monoclinic Mg₂ScGa₃O₈ (space group Cm), under biaxial strain of +0.75% in the (001) plane
functional: LDA
remark: doubtful
hole effective mass (harmonic mean over directions): 1.091 mₑ

tetragonal hafnium titanate (space group P4/nbm), under biaxial strain of -2.4% in the (001) plane
functional: SevenNet-0 (machine-learned potential)
energy difference ΔE with respect to the unstrained lattice: 16.19 meV atom⁻¹
mean biaxial stress (tension positive): -10.41 GPa

tetragonal Zr₂Ge₂SeO (space group P4mm)
functional: PBE
volume per atom: 17.4 A^3/atom

CaCu5-type LaCu₅ (space group P6/mmm)
functional: TPSS
remark: doubtful: it includes the strain energy of another functional's geometry
ΔHf: -0.11 eV/atom
experiment: formation enthalpy = -75.7 kJ/mol (298 K)

CaZnO2 (space group P-4m2), +1.5% biaxial strain in the (001) plane
functional: GLLB-SC
calculated smallest valence-to-conduction band gap at the same k-point: 3.390 eV

orthorhombic Cr₃Nb₂WN₆ (space group Cmmm)
functional: PBEsol
density: 8.828 g/cm3
mean distance to the closest neighbouring atom: 2.103 Å
unit-cell parameter a: 4.264 Å
b-axis length: 12.79 Å
lattice parameter c: 4.205 Å
mean distance d_avg of the 6 nearest atoms from the Cr site: 2.122 Å

tetragonal HfZrGeSnO₈ (space group I-4)
functional: PBE
remark: doubtful
hole effective mass (harmonic mean over directions): 3.193 mₑ

rhombohedral SiGe (space group R3m), under biaxial strain of +1.6% in the (0001) plane
functional: PBE
remark: doubtful: the gap is so narrow that the bands may be crossed or inverted
calculated energy gap: 0.14 eV
experiment: Si0.5Ge0.5 (alloy, amorphous): optical gap = 1.45 eV (film, hydrogenated a-Si,Ge:H, about 50 at.% Ge, glow discharge, Tauc plot)